First-principles data

| formula | case | method | remark | log10 of the uptake rate on Ru(0001) over that on HfO2 (150 °C) | log10 of the uptake rate on Ru(0001) over that on HfO2 (250 °C) | log10 of the uptake rate on Ru(0001) over that on HfO2 (350 °C) |
|---|---|---|---|---|---|---|
| bare Ru(0001) surface relative to amorphous HfO2 with 6.7 OH nm⁻² | initial uptake of Hf(NO3)4 with no inhibitor, at 10 Pa precursor | transition-state theory on r²SCAN+rVV10 (no better than guessing on published processes) | this method missed its lab check on sticking probabilities; first steps on ideal surfaces, not a film's selectivity; one patch of a glass that a learned potential made; this approach missed its lab check on selectivity; uptake on HfO2 may be too high; uptake on Ru(0001) may be too high | 0.0 | 0.0 | 0.0 |